DFT-PBE predicts that a (100) slab of ReCoB (ca. 8 Å thick) has a calculated E_gap of 0.0 eV.